First-principles data

Q: What does HSE06 hybrid DFT give for the silver nickel fluoride Ag3Ni2F7 (space group I4/mmm)?
A: The computed energy band gap is 3.31 eV.

Q: What does r2SCAN meta-GGA give for the yttrium osmium oxide YOs3O9 (space group P21/m)?
A: The computed energy band gap is 0.37 eV.

Q: What does HSE06 hybrid DFT give for CaBe(PO4)F (space group P21/c)?
A: The computed energy band gap is 8.14 eV.

Q: What does r2SCAN meta-GGA give for the Rh-Au-In-Bi compound RhAu2In2Bi2 (space group C2/m)?
A: The computed energy band gap is 0.00 eV.

Task: estimate the HSE06 hybrid DFT result for C20H8F6O6 (space group P-1).
Answer: computed energy band gap 4.69 eV

Task: estimate the HSE06 hybrid DFT result for the rubidium thallium iron chloride Rb2TlFeCl6 (space group R-3m).
Answer: computed energy band gap 2.29 eV

Task: estimate the HSE06 hybrid DFT result for the Ca-Ni-Sn compound CaNiSn (space group Pnma).
Answer: computed energy band gap 0.00 eV

Q: What does HSE06 hybrid DFT give for Mg14ZnVO16 (space group P4/mmm)?
A: The computed energy band gap is 2.89 eV.

Task: estimate the r2SCAN meta-GGA result for LaMn2PN (space group Cmcm).
Answer: computed energy band gap 0.00 eV

Q: What does r2SCAN meta-GGA give for TlAc(SeO4)2 (space group C2/m)?
A: The computed energy band gap is 4.49 eV.

Task: estimate the HSE06 hybrid DFT result for Mn5(TeO3)4Cl2 (space group P21/c).
Answer: computed energy band gap 3.78 eV

Q: What does HSE06 hybrid DFT give for Sr3Al3NbSi2O14 (space group P321)?
A: The computed energy band gap is 5.65 eV.

Q: What does HSE06 hybrid DFT give for the potassium actinium ruthenium oxide K2AcRu2O7 (space group I4/mmm)?
A: The computed energy band gap is 0.00 eV.

Task: estimate the HSE06 hybrid DFT result for the strontium zinc tin oxide Sr2ZnSnO5 (space group Cmc21).
Answer: computed energy band gap 3.46 eV

Q: What does HSE06 hybrid DFT give for KIn2TiCl6 (space group P-1)?
A: The computed energy band gap is 2.36 eV.

Q: What does r²SCAN+rVV10 give for RbCaBiCl6 (space group P-31c)?
A: The computed energy band gap is 4.69 eV.